Calculated properties

Mg3Sb2 in P-3m1, interstitial Mg by r²SCAN+rVV10 with HSE06 band edges (remark: further charges may be stable) → transition level above valence band (+2/+1) 0.60 eV, transition level below conduction band (+2/+1) 0.02 eV, transition level above valence band (+1/0) 0.62 eV, transition level below conduction band (+1/0) 0.00 eV
monoclinic HfO2, defect pair of oxygen-site nitrogen and an interstitial copper atom (N_O–Cu_i) by HSE06 hybrid DFT (remark: the host may rearrange around N_O–Cu_i(-2)) → transition level above valence band (0/-2) 5.21 eV, transition level below conduction band (0/-2) 0.47 eV
Na3SbO3 in I-43m, Te on Sb's site by HSE06 hybrid DFT → transition level above valence band (+1/0) 2.86 eV, transition level below conduction band (+1/0) 1.23 eV, transition level above valence band (0/-1) 3.65 eV, transition level below conduction band (0/-1) 0.44 eV
diamond cubic Si, defect pair of zinc on a lattice site and a native silicon interstitial (Zn_Si–Si_i) by r2SCAN meta-GGA (remark: Zn_Si–Si_i(+1) has rearranged away from the named sites; Zn_Si–Si_i(0) has rearranged away from the named sites) → transition level above valence band (+1/0) 0.39 eV